Relaxed structures from a DFT study of interstitial H near the interface of Si2N2O on Si(001)

They can include metastable forms and reference structures, such as a clean host or a free molecule. Learned potentials proposed many of the starting structures, and made any amorphous part.

A periodic cell (H9N50O25Si161, net moment 1 μB), relaxed in r2SCAN:
245
Lattice="11.5491 0 0 0 11.5491 0 -0.0578 0.2343 28.0609" pbc="T T T"
O 7.36 7.478 0.095
N 11.327 0.23 0.159
N 3.499 3.336 0.346
Si 9.49 3.918 0.704
Si 6.539 11.484 0.664
Si 1.381 0.335 0.884
Si 5.099 3.702 0.909
Si 5.895 7.634 0.855
Si 1.364 7.775 0.892
Si 9.7 0.102 0.974
Si 10.48 7.827 0.961
Si 2.074 4.027 1.129
Si 9.616 5.895 2.038
Si 1.899 9.812 2.028
Si 5.814 1.812 2.09
Si 5.962 9.647 2.088
Si 9.525 2.068 2.233
Si 5.583 5.715 2.169
Si 9.758 9.68 2.241
Si 1.916 5.989 2.348
Si 1.67 2.091 2.399
Si 7.651 5.836 3.409
Si 3.899 9.76 3.365
Si 3.807 1.926 3.465
Si 7.625 1.995 3.572
Si 11.456 5.798 3.561
Si 7.787 9.625 3.557
Si 0.093 9.754 3.604
Si 11.356 2.049 3.725
Si 3.823 5.94 3.669
Si 3.831 3.892 4.844
Si 7.688 3.961 4.848
Si 3.829 0.053 4.866
Si 7.683 7.71 4.898
Si 11.531 7.772 4.902
Si 3.866 7.902 4.905
Si 7.697 11.588 4.896
Si 11.509 0.083 5
Si 11.454 3.972 5.004
Si 5.753 0.064 6.242
Si 1.903 3.928 6.215
Si 5.765 3.977 6.192
Si 1.93 0.07 6.279
Si 9.537 3.942 6.317
Si 1.922 7.79 6.261
Si 5.77 7.81 6.289
Si 9.603 7.75 6.285
Si 9.575 11.597 6.324
Si 5.813 2.055 7.529
Si 1.864 2.032 7.575
Si 1.934 5.829 7.597
Si 5.741 5.846 7.622
Si 1.895 9.702 7.648
Si 9.576 1.999 7.65
Si 9.587 5.84 7.675
Si 5.768 9.731 7.657
Si 9.576 9.675 7.673
Si 3.84 2.37 8.726
Si 7.654 2.007 9.006
Si 11.523 2.001 8.988
Si 0.009 5.797 8.968
Si 3.825 5.801 8.995
Si 7.652 5.83 9.014
Si 3.832 9.629 9.003
Si 7.66 9.711 9.048
Si 11.528 9.68 9.012
H 3.934 0.98 9.543
Si 0.003 7.711 10.316
Si 3.824 7.71 10.333
Si -0.02 11.634 10.348
Si 7.665 0.109 10.394
Si -0.007 3.896 10.389
Si 3.818 3.937 10.439
Si 7.665 3.9 10.404
Si 7.646 7.752 10.354
Si 3.846 11.336 10.603
Si 9.614 7.715 11.632
Si 1.913 7.739 11.69
Si 5.725 7.699 11.706
Si 9.617 11.643 11.723
Si 1.866 0.136 11.764
Si 1.884 3.881 11.814
Si 5.746 3.858 11.792
Si 9.613 3.881 11.758
Si 5.789 11.631 11.836
Si 9.628 9.639 12.945
Si 5.72 9.626 13.019
Si 1.894 9.706 12.974
Si 5.753 5.792 13.116
Si 9.577 5.846 13.055
Si 1.921 5.854 13.114
Si 9.66 1.969 13.174
Si 1.891 1.989 13.27
Si 5.726 1.997 13.268
Si 7.691 9.499 14.23
Si 3.776 9.679 14.342
Si -0.01 9.797 14.295
Si 11.493 5.972 14.389
Si 7.743 1.917 14.534
Si 3.853 5.784 14.507
Si 7.684 5.752 14.472
Si 3.792 1.97 14.714
Si 11.515 2.024 14.695
Si 7.666 11.343 15.594
Si 3.781 7.786 15.722
Si -0.023 7.969 15.675
Si 7.612 7.712 15.753
Si 7.829 3.867 15.909
Si 0.002 4.174 15.852
Si 3.802 11.424 15.911
Si 11.438 11.476 15.943
Si 3.809 3.991 16.087
Si 9.565 8.193 16.922
Si 5.851 10.674 16.895
Si 1.858 7.852 17.081
Si 5.656 8.159 17.064
Si 5.899 3.658 17.224
Si 9.369 11.1 17.169
Si 9.742 4.4 17.329
Si 1.8 4.633 17.327
Si 1.829 11.093 17.254
O 9.29 0.992 17.998
N 1.69 6.291 18.03
N 1.909 9.433 17.975
N 9.105 9.569 18.055
N 6.088 2.182 18.259
H 10.091 3.326 18.283
O 5.32 7.256 18.435
O 1.493 3.495 18.49
Si 9.773 6.561 18.479
N 1.935 0.651 18.597
N 6.311 4.683 18.621
Si 6.16 0.484 18.721
N 8.262 7.134 19.104
Si 1.73 2.195 19.416
Si 5.506 5.965 19.424
Si 8.855 1.448 19.481
Si 6.646 3.252 19.501
Si 8.302 8.832 19.482
N 4.861 11.201 19.599
Si 3.32 0.333 19.704
Si 1.119 6.544 19.684
N 11.024 7.03 19.655
Si 1.657 9.444 19.679
N 7.503 0.468 19.87
H 7.918 6.658 19.933
O 6.819 9.374 19.928
N 3.376 2.041 19.958
N 8.247 3.007 19.961
N 4.111 5.124 19.995
O 0.078 9.644 20.018
N 2.109 7.901 20.336
O 10.13 1.158 20.439
N 2.52 10.62 20.597
Si 4.122 3.4 20.66
Si 10.85 8.394 20.722
Si 5.515 10 20.745
O 5.715 3.108 20.84
N 1.343 5.3 20.782
O 6.272 6.461 20.833
N 0.813 2.475 20.934
N 9.231 8.777 20.945
Si 3.003 5.46 21.243
N 4.73 8.58 21.428
Si 7.496 0.329 21.587
Si 10.849 2.058 21.586
Si 8.437 3.259 21.677
O 10.049 3.488 21.778
Si 1.344 3.889 21.783
Si 3.078 8.12 21.804
N 3.061 3.864 21.874
N 6.029 11.126 21.983
H 7.697 4.434 22.117
Si 5.91 7.443 22.106
O -0.014 8.199 22.186
Si 2.42 10.771 22.271
N 8.717 10.972 22.332
N 8.039 1.765 22.482
N 3.054 6.572 22.515
Si 8.685 9.288 22.482
N 7.166 8.474 22.744
O 3.611 11.726 22.705
O 1.072 11.415 22.835
N 2.595 9.253 22.981
Si 5.13 0.317 23.21
N 10.753 1.416 23.209
Si 9.138 0.711 23.404
N 5.169 2.029 23.375
H 6.049 2.525 23.415
N 0.805 4.251 23.43
N 5.381 6.381 23.462
H 6.776 8.824 23.621
Si 11.102 8.074 23.744
Si 0.813 1.076 23.884
O 7.946 6.059 23.857
N 10.534 6.496 23.926
N 9.734 9.121 23.914
N 2.2 2.115 23.953
Si 3.775 5.967 23.989
Si 3.874 2.601 24.294
N 3.493 4.308 24.438
Si 11.318 5.098 24.414
Si 6.527 5.959 24.606
Si 2.198 9.36 24.637
Si 1.888 3.668 24.663
Si 9.211 5.941 24.814
N 0.881 8.219 24.843
N 5.397 11.347 24.807
H 1.792 10.698 24.94
N 8.516 11.562 24.897
N 9.872 4.35 25.004
H 5.211 10.401 25.112
O 6.547 4.455 25.21
Si 9.202 10.032 25.276
O 0.565 0.708 25.446
N 3.211 6.782 25.404
O 3.462 9.296 25.727
O 6.436 7.097 25.776
N 0.669 5.534 25.865
Si 1.514 6.983 25.869
N 4.124 2.07 25.963
Si 5.411 0.964 26.063
N 6.856 1.946 26.135
O 8.069 9.188 26.098
O 8.922 6.685 26.232
N 9.789 1.736 26.313
N 1.626 3.235 26.329
O 10.409 10.489 26.278
Si 8.253 0.977 26.36
Si 9.758 3.431 26.433
Si 10.974 0.476 26.536
Si 6.87 3.615 26.586
Si 7.701 7.7 26.597
Si 3.556 7.945 26.641
Si 2.939 2.432 27.137
Si 0.792 4.42 27.248
N 8.364 3.881 27.35
N 1.995 7.675 27.383
O 5.444 11.646 27.451
O 5.777 4.235 27.564
H 10.02 8.225 27.613
N 10.783 3.983 27.684
O 4.723 8.033 27.719
O 2.408 1.011 27.781
N 8.139 0.284 27.995

A periodic cell (H9N50O25Si161, charge -1), relaxed in r2SCAN:
245
Lattice="11.5491 0 0 0 11.5491 0 -0.0578 0.2343 28.0609" pbc="T T T"
O 7.354 7.475 0.101
N 11.324 0.23 0.167
N 3.498 3.331 0.356
Si 9.491 3.908 0.718
Si 6.533 11.482 0.676
Si 1.38 0.33 0.895
Si 5.099 3.696 0.923
Si 5.889 7.629 0.868
Si 1.361 7.766 0.909
Si 9.697 0.095 0.986
Si 10.474 7.808 0.986
Si 2.071 4.019 1.141
Si 1.896 9.805 2.041
Si 5.812 1.808 2.108
Si 9.617 5.869 2.065
Si 5.959 9.642 2.101
Si 9.521 2.059 2.25
Si 5.581 5.707 2.185
Si 9.752 9.671 2.251
Si 1.668 2.082 2.414
Si 1.917 5.977 2.363
Si 7.647 5.813 3.436
Si 3.894 9.753 3.383
Si 3.803 1.914 3.489
Si 7.622 1.986 3.595
Si 11.462 5.769 3.586
Si 7.783 9.615 3.573
Si 0.087 9.745 3.618
Si 11.355 2.036 3.743
Si 3.82 5.926 3.689
Si 3.826 0.041 4.888
Si 3.833 3.881 4.87
Si 7.67 3.942 4.89
Si 7.68 7.695 4.908
Si 11.525 7.754 4.907
Si 3.87 7.889 4.918
Si 7.685 11.578 4.917
Si 11.504 0.071 5.019
Si 11.467 3.947 5.042
Si 5.749 3.935 6.245
Si 1.921 0.064 6.301
Si 5.747 0.06 6.269
Si 1.918 3.891 6.261
Si 9.537 3.932 6.339
Si 9.601 7.748 6.296
Si 1.914 7.771 6.257
Si 5.777 7.81 6.301
Si 9.568 11.592 6.342
Si 1.9 2.002 7.648
Si 5.75 2.015 7.612
Si 1.938 5.82 7.61
Si 5.734 5.841 7.629
Si 1.868 9.672 7.644
Si 9.568 1.994 7.678
Si 9.583 5.838 7.69
Si 5.746 9.729 7.682
Si 9.566 9.67 7.694
Si 7.641 2.001 9.021
Si 11.521 1.989 9.002
Si 3.824 2.073 8.968
Si 0.01 5.8 8.983
Si 3.825 5.806 9.014
Si 7.644 5.832 9.029
Si 3.79 9.65 8.989
Si 11.519 9.7 9.028
Si 7.647 9.723 9.061
H 5.506 11.574 9.222
Si 4.125 0.112 10.173
Si 0.006 7.725 10.322
Si 3.81 7.733 10.33
Si 0.041 0.095 10.388
Si 7.667 0.117 10.417
Si -0.003 3.895 10.397
Si 3.804 3.91 10.425
Si 7.663 3.898 10.413
Si 7.646 7.764 10.356
Si 2.06 0.19 11.629
Si 9.614 7.73 11.637
Si 9.644 0.109 11.708
Si 5.716 7.735 11.703
Si 1.914 7.77 11.704
Si 5.776 0.146 11.832
Si 1.889 3.898 11.827
Si 5.732 3.879 11.794
Si 9.615 3.892 11.764
Si 9.64 9.664 12.941
Si 1.924 9.791 12.912
Si 5.705 9.68 13.002
Si 5.747 5.821 13.111
Si 1.915 5.878 13.118
Si 9.578 5.86 13.058
Si 1.895 1.967 13.236
Si 9.672 1.976 13.175
Si 5.728 2.024 13.287
Si 7.685 9.537 14.205
Si 3.768 9.7 14.331
Si 0.026 9.833 14.259
Si 11.492 5.995 14.396
Si 7.752 1.946 14.532
Si 3.851 5.805 14.507
Si 7.68 5.778 14.469
Si -0.015 2.045 14.684
Si 3.78 1.996 14.708
Si 7.668 11.369 15.589
Si 7.612 7.749 15.735
Si 3.78 7.809 15.716
Si -0.011 8.009 15.658
Si 0.005 4.188 15.85
Si 7.835 3.892 15.908
Si 3.801 11.448 15.903
Si 11.446 11.496 15.929
Si 3.808 4.007 16.086
Si 9.571 8.226 16.906
Si 5.851 10.697 16.886
Si 1.859 7.87 17.077
Si 5.656 8.179 17.055
Si 5.902 3.676 17.219
Si 1.831 11.111 17.248
Si 9.375 11.123 17.16
Si 9.747 4.424 17.327
Si 1.802 4.648 17.323
O 9.297 1.012 18.001
N 1.692 6.309 18.031
N 1.909 9.451 17.98
N 9.111 9.594 18.056
N 6.089 2.198 18.263
H 10.084 3.361 18.299
O 5.323 7.274 18.433
O 1.497 3.514 18.497
Si 9.777 6.585 18.46
N 1.935 0.665 18.602
N 6.312 4.698 18.625
Si 6.161 0.498 18.716
N 8.267 7.157 19.092
Si 1.731 2.209 19.415
Si 5.506 5.982 19.42
Si 8.855 1.462 19.481
Si 6.645 3.268 19.503
Si 8.306 8.853 19.474
N 11.025 7.05 19.649
N 4.862 11.217 19.603
Si 3.32 0.347 19.704
Si 1.118 6.559 19.679
Si 1.66 9.459 19.68
N 7.504 0.48 19.871
H 7.924 6.676 19.918
O 6.822 9.388 19.935
N 3.376 2.055 19.965
N 8.244 3.019 19.969
N 4.111 5.142 19.999
O 0.083 9.662 20.034
N 2.11 7.915 20.34
O 10.126 1.171 20.446
N 2.524 10.633 20.604
Si 4.121 3.417 20.66
Si 10.85 8.405 20.721
Si 5.515 10.014 20.744
O 5.713 3.124 20.845
N 1.34 5.317 20.785
O 6.273 6.477 20.832
N 0.81 2.49 20.938
N 9.231 8.791 20.944
Si 3 5.476 21.243
N 4.73 8.594 21.434
Si 7.496 0.339 21.587
Si 10.849 2.07 21.591
Si 8.434 3.268 21.682
O 10.046 3.498 21.789
Si 1.342 3.904 21.783
Si 3.077 8.132 21.806
N 3.059 3.88 21.876
N 6.03 11.137 21.987
H 7.694 4.44 22.127
Si 5.91 7.454 22.107
O -0.02 8.198 22.188
Si 2.42 10.781 22.276
N 8.716 10.981 22.336
N 8.037 1.773 22.489
N 3.054 6.584 22.519
Si 8.686 9.297 22.481
N 7.17 8.479 22.75
O 3.611 11.731 22.721
O 1.073 11.425 22.841
N 2.591 9.262 22.986
Si 5.133 0.325 23.216
N 10.751 1.425 23.215
Si 9.135 0.718 23.409
N 5.168 2.036 23.383
H 6.047 2.535 23.417
N 0.806 4.262 23.435
N 5.38 6.388 23.465
H 6.788 8.816 23.635
Si 11.098 8.075 23.747
Si 0.81 1.085 23.89
O 7.944 6.059 23.863
N 10.529 6.499 23.935
N 9.733 9.127 23.915
N 2.198 2.124 23.958
Si 3.774 5.975 23.992
Si 3.872 2.606 24.301
N 3.494 4.315 24.442
Si 11.315 5.101 24.422
Si 6.524 5.965 24.612
Si 2.193 9.361 24.642
Si 1.888 3.677 24.67
Si 9.207 5.941 24.821
N 0.878 8.217 24.846
N 5.401 11.352 24.813
H 1.778 10.697 24.949
N 8.515 11.565 24.903
N 9.87 4.351 25.011
H 5.212 10.406 25.117
O 6.545 4.463 25.222
Si 9.203 10.035 25.28
N 3.208 6.787 25.409
O 0.562 0.715 25.452
O 3.455 9.299 25.735
O 6.434 7.108 25.776
N 0.667 5.534 25.873
Si 1.51 6.984 25.877
N 4.122 2.072 25.969
Si 5.41 0.967 26.071
N 6.855 1.95 26.14
O 8.074 9.188 26.106
O 8.915 6.683 26.239
N 9.786 1.737 26.318
N 1.628 3.24 26.334
O 10.411 10.491 26.28
Si 8.25 0.978 26.37
Si 9.755 3.432 26.442
Si 10.973 0.479 26.545
Si 6.869 3.617 26.597
Si 7.699 7.703 26.606
Si 3.549 7.947 26.652
Si 2.936 2.432 27.146
Si 0.792 4.419 27.26
N 8.363 3.881 27.359
N 1.988 7.675 27.391
O 5.441 11.649 27.458
O 5.774 4.231 27.574
H 10.019 8.192 27.633
N 10.782 3.98 27.69
O 4.719 8.029 27.727
O 2.401 1.01 27.785
N 8.136 0.284 28.002

A periodic cell (H9N50O25Si161, charge +1), relaxed in HSE06:
245
Lattice="11.5491 0 0 0 11.5491 0 -0.0578 0.2343 28.0609" pbc="T T T"
O 7.347 7.48 0.09
N 11.327 0.227 0.157
N 3.507 3.323 0.361
Si 9.503 3.91 0.712
Si 6.547 11.495 0.662
Si 5.886 7.63 0.85
Si 1.38 0.33 0.88
Si 5.101 3.692 0.927
Si 1.362 7.76 0.896
Si 9.704 0.103 0.966
Si 10.477 7.806 0.996
Si 2.082 4.018 1.13
Si 1.894 9.805 2.022
Si 5.821 1.807 2.108
Si 9.625 5.868 2.076
Si 5.963 9.649 2.079
Si 9.532 2.062 2.238
Si 5.585 5.712 2.179
Si 9.757 9.682 2.238
Si 1.674 2.083 2.399
Si 1.923 5.978 2.354
Si 7.645 5.817 3.434
Si 3.898 9.763 3.355
Si 3.809 1.915 3.47
Si 7.633 1.993 3.582
Si 11.476 5.777 3.586
Si 7.786 9.623 3.551
Si 0.094 9.755 3.595
Si 11.363 2.045 3.728
Si 3.827 5.933 3.679
Si 3.834 3.882 4.848
Si 3.829 0.046 4.868
Si 7.676 3.942 4.882
Si 7.685 7.71 4.894
Si 11.533 7.775 4.889
Si 3.866 7.907 4.893
Si 7.703 11.583 4.894
Si 11.515 0.079 4.994
Si 11.479 3.948 5.034
Si 5.759 0.062 6.234
Si 5.744 3.943 6.225
Si 1.92 7.804 6.242
Si 1.928 0.076 6.276
Si 1.932 3.898 6.25
Si 9.545 3.939 6.321
Si 5.77 7.816 6.275
Si 9.609 7.763 6.272
Si 9.583 11.598 6.315
Si 1.922 2 7.632
Si 5.763 2.014 7.58
Si 9.589 1.996 7.647
Si 1.923 5.844 7.568
Si 5.736 5.852 7.604
Si 1.898 9.708 7.637
Si 5.764 9.732 7.647
Si 9.604 5.853 7.657
Si 9.582 9.682 7.666
Si -0.015 2 8.982
Si 3.854 2.023 8.965
Si 7.656 1.998 8.983
Si 0.016 5.805 8.965
Si 3.807 5.863 8.955
Si 7.662 5.869 8.978
Si -0.017 9.693 9.003
Si 3.83 9.73 8.999
Si 7.662 9.731 9.033
Si -0.014 0.093 10.347
Si 3.755 3.941 10.332
Si 7.734 3.92 10.338
Si 0.009 7.725 10.303
Si 3.817 7.771 10.311
Si 7.656 7.777 10.34
Si 3.825 0.138 10.355
Si 7.677 0.124 10.396
Si 0.003 3.898 10.38
Si 5.741 4.203 11.535
Si 9.622 7.731 11.619
Si 9.625 0.098 11.717
Si 1.909 0.158 11.716
Si 1.915 7.761 11.68
Si 5.722 7.757 11.673
Si 5.73 11.628 11.742
Si 1.894 3.904 11.815
Si 9.63 3.9 11.762
H 5.57 3.022 12.603
Si 9.634 9.649 12.938
Si 1.905 9.737 12.946
Si 9.585 5.868 13.047
Si 5.696 9.662 12.995
Si 1.918 5.879 13.104
Si 5.75 5.897 13.129
Si 9.672 1.973 13.16
Si 1.891 1.986 13.25
Si 5.726 1.699 13.484
Si 7.679 9.527 14.194
Si 3.766 9.679 14.336
Si 0.003 9.82 14.276
Si 11.495 5.991 14.387
Si 3.839 5.791 14.502
Si 7.693 5.777 14.458
Si 7.801 1.921 14.581
Si -0.028 2.037 14.691
Si 3.729 1.941 14.781
Si 7.669 11.33 15.606
Si 7.603 7.745 15.732
Si 3.772 7.79 15.726
Si -0.021 7.994 15.665
Si -0.001 4.189 15.844
Si 7.815 3.9 15.91
Si 3.778 11.388 15.94
Si 11.438 11.483 15.939
Si 3.808 3.999 16.091
Si 9.559 8.216 16.913
Si 5.846 10.67 16.908
Si 1.845 7.853 17.09
Si 5.653 8.157 17.06
Si 5.894 3.654 17.235
Si 9.375 11.102 17.179
Si 9.734 4.426 17.314
Si 1.79 4.637 17.331
Si 1.812 11.079 17.279
O 9.289 0.99 18.002
N 1.681 6.293 18.027
N 1.891 9.425 17.986
N 9.11 9.578 18.051
N 6.089 2.18 18.254
H 10.049 3.338 18.258
O 5.327 7.238 18.414
O 1.495 3.48 18.47
Si 9.774 6.58 18.469
N 1.934 0.643 18.608
N 6.307 4.675 18.621
Si 6.157 0.486 18.733
N 8.262 7.151 19.082
Si 1.73 2.194 19.421
Si 5.502 5.959 19.423
Si 8.852 1.447 19.487
Si 6.646 3.245 19.505
Si 8.303 8.842 19.48
N 11.022 7.033 19.643
N 4.86 11.201 19.599
Si 3.318 0.329 19.713
Si 1.116 6.544 19.689
Si 1.655 9.437 19.694
N 7.497 0.472 19.872
H 7.9 6.67 19.899
O 6.819 9.386 19.917
N 3.374 2.039 19.955
N 8.248 3.006 19.956
N 4.109 5.117 19.99
O 0.08 9.639 20.032
N 2.108 7.894 20.338
O 10.128 1.158 20.435
N 2.528 10.61 20.606
Si 4.12 3.399 20.657
Si 10.847 8.388 20.723
O 5.71 3.103 20.835
N 1.346 5.295 20.776
O 6.268 6.465 20.821
Si 5.519 10.004 20.75
N 0.81 2.478 20.928
N 9.229 8.781 20.939
Si 3.002 5.459 21.238
N 4.732 8.582 21.425
Si 7.496 0.328 21.59
Si 10.848 2.054 21.584
Si 8.44 3.252 21.674
O 10.049 3.482 21.771
Si 1.344 3.885 21.787
Si 3.083 8.121 21.803
N 3.061 3.865 21.871
N 6.028 11.132 21.985
H 7.699 4.426 22.114
Si 5.908 7.44 22.102
O -0.031 8.175 22.185
Si 2.425 10.766 22.282
N 8.714 10.969 22.334
N 8.047 1.759 22.477
N 3.069 6.571 22.505
Si 8.684 9.286 22.48
N 7.165 8.472 22.733
O 3.616 11.716 22.718
O 1.083 11.424 22.833
N 2.591 9.244 22.983
Si 5.133 0.32 23.22
N 10.756 1.411 23.202
Si 9.144 0.708 23.4
N 5.166 2.03 23.382
H 6.043 2.528 23.419
N 0.8 4.249 23.428
N 5.384 6.383 23.462
H 6.772 8.823 23.606
Si 11.092 8.065 23.746
Si 0.816 1.081 23.882
O 7.946 6.05 23.862
N 10.528 6.492 23.945
N 9.731 9.121 23.91
N 2.195 2.128 23.955
Si 3.777 5.968 23.985
Si 3.867 2.603 24.296
N 3.49 4.313 24.434
Si 11.313 5.091 24.415
Si 6.529 5.972 24.613
Si 2.186 9.345 24.639
Si 1.885 3.683 24.672
Si 9.205 5.935 24.826
N 0.873 8.204 24.841
N 5.406 11.354 24.815
H 1.761 10.682 24.93
N 8.528 11.57 24.898
N 9.872 4.349 25.017
H 5.195 10.416 25.128
O 6.549 4.482 25.244
Si 9.208 10.036 25.274
O 0.565 0.706 25.441
N 3.207 6.79 25.395
O 3.44 9.298 25.739
O 6.436 7.128 25.761
N 0.692 5.507 25.851
Si 1.513 6.971 25.862
N 4.127 2.077 25.963
Si 5.421 0.98 26.061
N 6.867 1.958 26.134
O 8.087 9.192 26.106
O 8.908 6.681 26.238
N 9.796 1.738 26.318
N 1.636 3.228 26.335
O 10.412 10.49 26.276
Si 8.26 0.983 26.36
Si 9.765 3.431 26.444
Si 10.976 0.475 26.532
Si 6.881 3.621 26.601
Si 7.699 7.709 26.595
Si 3.542 7.942 26.643
Si 2.945 2.427 27.142
Si 0.802 4.41 27.248
N 8.377 3.877 27.366
N 1.982 7.656 27.383
O 5.452 11.673 27.456
O 5.797 4.219 27.597
H 10.014 8.171 27.646
N 10.792 3.985 27.691
O 4.702 8.014 27.729
O 2.41 1.01 27.788
N 8.144 0.294 27.996

A periodic cell (H9N50O25Si161, net moment 1 μB), relaxed in HSE06:
245
Lattice="11.5491 0 0 0 11.5491 0 -0.0578 0.2343 28.0609" pbc="T T T"
O 7.346 7.481 0.088
N 11.328 0.232 0.155
N 3.508 3.33 0.356
Si 9.504 3.914 0.715
Si 6.546 11.501 0.664
Si 1.382 0.335 0.879
Si 5.102 3.697 0.928
Si 5.886 7.635 0.852
Si 1.363 7.766 0.898
Si 9.704 0.109 0.966
Si 10.477 7.813 0.996
Si 2.084 4.023 1.13
Si 1.898 9.814 2.018
Si 5.821 1.815 2.111
Si 9.625 5.874 2.076
Si 5.963 9.656 2.079
Si 9.532 2.068 2.241
Si 5.585 5.718 2.181
Si 9.756 9.691 2.236
Si 1.675 2.088 2.399
Si 1.924 5.984 2.354
Si 7.645 5.826 3.438
Si 3.899 9.773 3.356
Si 3.809 1.925 3.475
Si 7.633 2.002 3.586
Si 11.476 5.789 3.587
Si 7.785 9.633 3.552
Si 0.095 9.772 3.586
Si 11.364 2.055 3.729
Si 3.826 5.943 3.682
Si 7.702 0.043 4.898
Si 3.83 0.055 4.872
Si 3.834 3.892 4.854
Si 7.676 3.952 4.887
Si 7.685 7.722 4.895
Si 11.535 7.798 4.878
Si 3.867 7.919 4.895
Si 11.516 0.089 4.995
Si 11.48 3.959 5.035
Si 5.759 0.074 6.242
Si 5.744 3.954 6.232
Si 1.915 7.823 6.235
Si 1.927 0.088 6.28
Si 9.584 0.062 6.318
Si 1.93 3.912 6.254
Si 9.547 3.954 6.323
Si 5.77 7.825 6.279
Si 9.617 7.785 6.261
Si 1.923 2.013 7.635
Si 5.763 2.025 7.59
Si 9.586 2.009 7.649
Si 1.922 5.868 7.56
Si 5.737 5.864 7.611
Si 9.612 5.881 7.64
Si 1.901 9.72 7.642
Si 5.764 9.741 7.654
Si 9.58 9.696 7.671
Si -0.016 2.011 8.984
Si 3.851 2.036 8.975
Si 7.659 2.016 8.993
Si 0.016 5.817 8.959
Si 3.798 5.87 8.951
Si 7.68 5.885 8.964
Si -0.017 9.703 9.007
Si 3.831 9.741 9.012
Si 7.66 9.745 9.046
Si 3.761 3.964 10.322
Si 7.729 3.96 10.316
Si 0.009 7.732 10.304
Si 3.823 7.774 10.314
Si 7.65 7.782 10.341
Si -0.015 0.103 10.353
Si 7.663 0.142 10.409
Si 3.836 0.151 10.368
Si 0.002 3.912 10.38
Si 5.743 4.249 11.479
Si 9.619 7.733 11.618
Si 9.619 0.107 11.72
Si 1.912 0.163 11.72
Si 9.619 3.9 11.748
Si 1.918 7.763 11.679
Si 5.722 7.75 11.686
Si 5.729 0.1 11.776
Si 1.901 3.901 11.803
H 5.663 2.997 12.564
Si 1.907 9.737 12.949
Si 9.63 9.652 12.938
Si 9.579 5.863 13.042
Si 5.694 9.669 12.983
Si 1.921 5.873 13.1
Si 5.749 5.886 13.109
Si 9.658 1.981 13.166
Si 1.896 1.991 13.255
Si 5.72 1.7 13.522
Si 7.672 9.521 14.192
Si 3.771 9.675 14.336
Si 0.001 9.816 14.275
Si 11.494 5.983 14.379
Si 3.846 5.778 14.496
Si 7.683 5.761 14.452
Si 7.796 1.892 14.597
Si -0.031 2.031 14.684
Si 3.73 1.922 14.79
Si 7.677 11.316 15.613
Si 7.601 7.732 15.724
Si 3.771 7.78 15.718
Si -0.024 7.985 15.661
Si -0.001 4.18 15.84
Si 7.819 3.884 15.902
Si 3.77 11.382 15.942
Si 11.438 11.48 15.937
Si 3.804 3.986 16.085
Si 9.555 8.201 16.911
Si 5.845 10.657 16.899
Si 1.844 7.843 17.084
Si 5.651 8.149 17.055
Si 5.895 3.645 17.224
Si 9.377 11.081 17.179
Si 9.734 4.413 17.311
Si 1.794 4.627 17.325
Si 1.813 11.068 17.273
O 9.295 0.971 18.008
N 1.681 6.283 18.028
N 1.883 9.413 17.989
N 9.116 9.558 18.063
N 6.087 2.169 18.254
H 10.053 3.33 18.261
O 5.327 7.231 18.416
O 1.494 3.476 18.476
Si 9.773 6.566 18.465
N 1.933 0.634 18.609
N 6.304 4.663 18.621
Si 6.156 0.473 18.723
N 8.264 7.133 19.093
Si 1.729 2.185 19.417
Si 5.503 5.951 19.418
Si 8.85 1.435 19.483
Si 6.641 3.234 19.5
Si 8.305 8.826 19.481
N 11.023 7.026 19.644
N 4.86 11.195 19.602
Si 3.317 0.321 19.709
Si 1.116 6.536 19.682
Si 1.653 9.43 19.693
N 7.495 0.463 19.872
H 7.908 6.651 19.91
O 6.823 9.374 19.928
N 3.371 2.031 19.96
N 8.245 2.995 19.955
N 4.109 5.111 19.992
O 0.081 9.636 20.044
N 2.108 7.886 20.34
O 10.123 1.152 20.442
N 2.53 10.602 20.606
Si 4.118 3.393 20.654
Si 10.847 8.379 20.723
Si 5.519 9.998 20.748
O 5.708 3.095 20.835
N 1.345 5.291 20.778
O 6.263 6.456 20.824
N 0.808 2.473 20.93
N 9.229 8.769 20.945
Si 3.001 5.454 21.237
N 4.731 8.578 21.428
Si 7.494 0.322 21.588
Si 10.846 2.051 21.583
Si 8.436 3.244 21.669
O 10.045 3.477 21.774
Si 1.343 3.88 21.783
Si 3.081 8.115 21.8
N 3.06 3.86 21.871
N 6.027 11.124 21.988
H 7.695 4.417 22.112
Si 5.906 7.436 22.1
O -0.03 8.168 22.188
Si 2.424 10.759 22.28
N 8.711 10.962 22.335
N 8.043 1.753 22.478
N 3.068 6.566 22.506
Si 8.682 9.279 22.48
N 7.164 8.465 22.737
O 3.614 11.706 22.729
O 1.082 11.419 22.834
N 2.587 9.238 22.983
Si 5.133 0.313 23.221
N 10.754 1.407 23.203
Si 9.141 0.704 23.398
N 5.165 2.024 23.382
H 6.04 2.524 23.405
N 0.799 4.247 23.428
N 5.383 6.38 23.464
H 6.769 8.818 23.607
Si 11.092 8.062 23.746
Si 0.815 1.078 23.88
O 7.947 6.046 23.862
N 10.527 6.489 23.946
N 9.731 9.118 23.912
N 2.195 2.124 23.955
Si 3.776 5.965 23.984
Si 3.866 2.6 24.293
N 3.489 4.31 24.433
Si 11.313 5.09 24.416
Si 6.529 5.971 24.612
Si 2.186 9.342 24.637
Si 1.885 3.678 24.669
Si 9.205 5.932 24.827
N 0.872 8.202 24.842
N 5.408 11.353 24.819
H 1.76 10.678 24.931
N 8.527 11.568 24.898
N 9.873 4.348 25.018
H 5.192 10.417 25.134
O 6.549 4.482 25.245
Si 9.208 10.036 25.274
O 0.565 0.704 25.44
N 3.207 6.787 25.396
O 3.442 9.295 25.735
O 6.438 7.128 25.759
N 0.688 5.51 25.854
Si 1.513 6.971 25.864
N 4.127 2.079 25.961
Si 5.421 0.983 26.06
N 6.868 1.959 26.131
O 8.087 9.191 26.106
O 8.907 6.68 26.238
N 9.796 1.738 26.315
N 1.635 3.23 26.333
O 10.412 10.491 26.275
Si 8.26 0.984 26.359
Si 9.765 3.43 26.446
Si 10.976 0.476 26.532
Si 6.882 3.622 26.602
Si 7.7 7.709 26.595
Si 3.542 7.941 26.643
Si 2.946 2.433 27.141
Si 0.802 4.411 27.249
N 8.378 3.877 27.367
N 1.983 7.659 27.382
O 5.451 11.679 27.456
O 5.798 4.222 27.596
H 10.014 8.176 27.645
N 10.793 3.984 27.691
O 4.705 8.017 27.725
O 2.411 1.015 27.785
N 8.143 0.299 27.995
